DFT results

Formula  Symmetry  System  Method  Remark  Defect formation energy [eV]
MgGeN2  P3m1  neutral Ge-on-Mg antisite, 36-atom cell, from the pure elements  r2SCAN+D3(BJ)  doubtful: it includes the strain energy of another functional's geometry  2.87
TiTaNbC₃  I4mm, No. 107  neutral Va_Ti, 30-atom supercell, elemental reference states  r2SCAN  -  5.85
HfSnGe2O8  Cmm2  neutral O vacancy (site 4 of 4), 24-atom cell, from the pure elements  r2SCAN  -  4.59
W₃MoS₈  Imm2, No. 44  neutral Va_W (site 1 of 2), 24-atom supercell, elemental reference states  PET-OMat-S+D3(BJ) (machine-learned potential)  -  6.35
PbMgSeTe  R3m, No. 160  neutral Te_Pb, 28-atom supercell, elemental reference states  r2SCAN  -  2.15
MoSSe  P-3m1, No. 164  neutral Va_Se, 24-atom supercell, elemental reference states  PBE+D3(BJ)  -  2.83
AuCu₂  P-3m1, No. 164  neutral Cu_Au, supercell of 27 atoms, under copper-rich conditions  PBE  -  -0.06
HfNbC2  Pmmn  neutral Hf vacancy, 32-atom cell, from the pure elements  PBE  -  6.64